{"formula": "tetragonal calcium lanthanum selenide (CaLa2Se4)", "sg": "I-42d, No. 122", "case": "(001)-oriented surface, half a layer of Ca termination above 2 Se, from the bulk band edges", "xc": "r²SCAN+rVV10", "E_vac − E_VBM [eV]": 4.81}
{"formula": "orthorhombic GeO2", "sg": "Pna21, No. 33", "case": "(010)-oriented surface, O termination above Ge, O and O", "xc": "DFT-r2SCAN", "vertical relaxation of surface oxygen (negative towards the centre of the slab) [Å]": 0.49}
{"formula": "monoclinic ordered Y3GeTe1.5S0.5", "sg": "C2/m, No. 12", "case": "(001)-oriented surface, S termination above Y", "xc": "r²SCAN+rVV10", "E_vac − EF [eV]": 3.81}
{"formula": "defect chalcopyrite ZnAl2Te4", "case": "N at the Te position, growth conditions giving the lowest defect formation energy", "xc": "r²SCAN+rVV10 with HSE06 band edges", "remark": "further charges may be stable", "ΔHf (EF = E_VBM + Eg/2) [eV]": 2.43}
{"formula": "tetragonal CaNiSiN", "sg": "P4/nmm, No. 129", "case": "(100)-oriented surface, CaNiSiN termination above CaNiSiN", "xc": "DFT-r2SCAN", "E_vac − EF [eV]": 3.14}
{"formula": "Ba4Al3Ge5", "sg": "P-6m2", "case": "(0001) surface, ending in AlGe over Ba", "xc": "DFT-r2SCAN", "E_vac − EF [eV]": 4.80}
{"formula": "triclinic lanthanum gadolinium oxide (La5Gd3O12)", "sg": "P1, No. 1", "case": "(01-1)-oriented surface, LaO2 termination above LaGdO2 and O, from the bulk band edges", "xc": "DFT-r2SCAN", "electron affinity (EA) [eV]": 0.52}
{"formula": "orthorhombic Sc3Ir4Al intermetallic", "sg": "Pmmm, No. 47", "case": "(010)-oriented surface, ScIr2Al termination above Sc2Ir2", "xc": "DFT-r2SCAN", "E_vac − EF [eV]": 4.52}
{"formula": "SrGaGeH", "sg": "P3m1", "case": "(01-11) surface, ending in H over Ge, from the bulk band edges", "xc": "DFT-HSE06", "electron affinity (EA) [eV]": 3.17}
{"formula": "perovskite CaPbO3", "case": "(001)-oriented surface, 2 O termination above O, from the bulk band edges", "xc": "DFT-r2SCAN", "E_vac − E_VBM [eV]": 6.21}
{"formula": "hexagonal lutetium nickel boride (LuNi4B)", "sg": "P6/mmm, No. 191", "case": "dilute Cu impurity", "xc": "DFT-r2SCAN", "remark": "it replaces Ni", "solution enthalpy at the solid solubility limit [eV]": -0.33, "volume change [Å³ per solute atom]": 1.3}
{"formula": "rhombohedral Bi2Te3", "sg": "R-3m", "case": "neutral Bi vacancy, Bi-rich", "xc": "r²SCAN+rVV10", "E_form [eV]": 2.24}
{"formula": "MnP-type NiGe", "case": "dilute Sc impurity", "xc": "DFT-r2SCAN", "remark": "it replaces Ge", "solution enthalpy at the solid solubility limit [eV]": 1.45, "volume change [Å³ per solute atom]": 4.3}
{"formula": "wurtzite GaN", "case": "Cl interstitial defect, growth conditions giving the lowest defect formation energy", "xc": "r²SCAN with HSE06 band edges", "remark": "further charges may be stable", "E_f(q = +1, EF = E_VBM) [eV]": 6.12}
{"formula": "orthorhombic thallium silver sulfide (TlAgS)", "sg": "Pnma, No. 62", "case": "(100)-oriented surface, half a layer of Tl termination above S, from the bulk band edges", "xc": "DFT-HSE06", "electron affinity (EA) [eV]": 3.08}
{"formula": "alpha-Al2O3", "sg": "R-3c, No. 167", "case": "Si at the Al position next to a native O interstitial", "xc": "DFT-HSE06", "remark": "shallow levels aren't counted", "highest thermodynamically stable charge state [e]": 2, "q_min (most negative stable charge) [e]": -3}
{"formula": "monoclinic Cd3Se2S", "sg": "Cc, No. 9", "case": "S-on-Cd antisite, 4a (0.02, 0.42, 0.01)", "xc": "r²SCAN+rVV10 with HSE06 band edges", "charge-state transition level (2+/+) referenced to the VBM [eV]": 0.08, "charge-state transition level (2+/+) under the CBM [eV]": 1.61, "charge-state transition level (+/0) referenced to the VBM [eV]": 0.41, "charge-state transition level (+/0) under the CBM [eV]": 1.28, "charge-state transition level (0/-) referenced to the VBM [eV]": 1.30, "charge-state transition level (0/-) under the CBM [eV]": 0.39}
{"formula": "tetragonal ordered Cd0.5Zn0.5Se", "sg": "I-42d, No. 122", "case": "Li at the Zn position", "xc": "r²SCAN+rVV10 with HSE06 band edges", "charge-state transition level (0/-) referenced to the VBM [eV]": 0.07, "charge-state transition level (0/-) under the CBM [eV]": 1.83}
{"formula": "antiperovskite Mg3BiN", "case": "H interstitial defect", "xc": "DFT-HSE06", "charge-state transition level (+/0) referenced to the VBM [eV]": 1.26, "charge-state transition level (+/0) under the CBM [eV]": 0.00}
{"formula": "Li2Ti6O13", "sg": "C2/m", "case": "interstitial O", "xc": "DFT-HSE06", "charge-state transition level (+/0) referenced to the VBM [eV]": 1.80, "charge-state transition level (+/0) under the CBM [eV]": 2.83, "charge-state transition level (0/2-) referenced to the VBM [eV]": 2.50, "charge-state transition level (0/2-) under the CBM [eV]": 2.13}
{"formula": "Ni5Pt3", "sg": "Cmmm", "case": "(110) surface, ending in half a plane of Ni over NiPt", "xc": "DFT-r2SCAN", "specific surface energy [J/m2]": 2.23}
{"formula": "monoclinic yttrium molybdenum oxide (Y2MoO6)", "sg": "C2/c, No. 15", "case": "neutral vacant Y site, lattice site 4e, (x, y, z) = (0, 0.64, 0.25), at the Y-rich chemical potential", "xc": "DFT-r2SCAN", "E_form [eV]": 11.58}
{"formula": "triclinic titanium vanadium oxide (TiV7O12)", "sg": "P1, No. 1", "case": "(001)-oriented surface, 2 O termination above 2 V and, on the other side, 2 O termination above TiV", "xc": "DFT-r2SCAN", "average surface energy [J/m2]": 1.41, "mean tensile surface stress averaged over in-plane directions [N/m]": 0.7}
{"formula": "monoclinic AgAuC4S4O12F12", "sg": "C2/c, No. 15", "xc": "DFT-HSE06", "calculated Eg (monolayer) [eV]": 1.96}
{"formula": "orthorhombic zinc beryllium selenide (ZnBeSe2)", "sg": "Pmc21, No. 26", "case": "(010)-oriented surface, ZnSe termination above Be, from the bulk band edges", "xc": "DFT-HSE06", "E_vac − E_VBM [eV]": 6.14}
{"formula": "monoclinic HfGeBr6", "sg": "C2/m, No. 12", "xc": "r²SCAN+rVV10", "calculated Eg (monolayer) [eV]": 2.70, "calculated monolayer bandgap with SOC [eV]": 2.62}
{"formula": "monoclinic CuMn(PO4)2", "sg": "P21/m, No. 11", "case": "(010)-oriented surface, O termination above O, CuMnP2O4 and 2 O, from the bulk band edges", "xc": "DFT-HSE06", "E_vac − E_VBM [eV]": 9.01}
{"formula": "orthorhombic CuSiO3", "sg": "Pmma, No. 51", "case": "(001)-oriented surface, O (out of SiO) termination above Si (out of SiO) and 2 O", "xc": "r²SCAN+rVV10", "magnetization integrated within the sphere around each topmost Cu atom [Bohr magnetons]": 0.71}
{"formula": "sphalerite-type CdTe", "case": "Ga at the Cd position next to P at the Te position", "xc": "DFT-r2SCAN", "relative energy of the most stable configuration found at 5.44 Å separation (q = 0, closest pair set to zero) [eV]": 0.33}
{"formula": "Ba2SnS3F2", "sg": "Pnma", "case": "(111) surface, ending in 2 S over half a plane of Sn, half a plane of S and Sn, from the bulk band edges", "xc": "DFT-r2SCAN", "E_vac − E_VBM [eV]": 6.43}
{"formula": "orthorhombic potassium gold oxide (KAuO2)", "sg": "Pmmm, No. 47", "case": "(010)-oriented surface, half a layer of K termination above AuO2, from the bulk band edges", "xc": "DFT-HSE06", "electron affinity (EA) [eV]": 0.88}
{"formula": "delafossite CuGaO2", "case": "native Ga interstitial, growth conditions giving the lowest defect formation energy", "xc": "r²SCAN with HSE06 band edges", "remark": "further charges may be stable", "ΔHf (EF = E_VBM + Eg/2) [eV]": 5.13}